Computed values

At the r2SCAN with HSE06 band edges level, an aluminum self-interstitial in BaAl₄O₇ (space group Pnma) (remark: further charges may be stable) shows an unpaired electron count at charge +3 of 0.00, an unpaired electron count at charge +2 of 1 and an unpaired electron count at charge +1 of 0.00.

According to r2SCAN with HSE06 band edges, a substitutional strontium impurity at the potassium site in K₂UO₄ (space group I4/mmm) has an unpaired electron count at charge +1 of 0.00 and an unpaired electron count at charge 0 of 1.